Q: What does r²SCAN ΔSCF give for the nearest metal to an H on metal at interstitial H (charge -1) in low-density amorphous InGaZnO4 (4.75 g/cm³) (remark: not checked against measurements; a learned potential made the glass; without the cell's charged background, about 0.2 eV higher per unit of positive charge; some sites aren't minima in HSE06; some sites include a lasting rearrangement of the glass; most sites probably have a lower form)?
A: The In 3d CLS (min. of 10 In sites, site BE minus average In BE in the defect-free film) is -0.59 eV, the In 3d BE shift vs. the defect-free film's In mean (highest of 10 sites occupied by In) is 0.47 eV, the average In 3d BE shift for the 6 sites with 4 O and 1 H nearest neighbors (vs. the In mean in the defect-free film) is -0.22 eV and the average In 3d BE shift for the 3 sites with 5 O and 1 H nearest neighbors (vs. the In mean in the defect-free film) is -0.11 eV.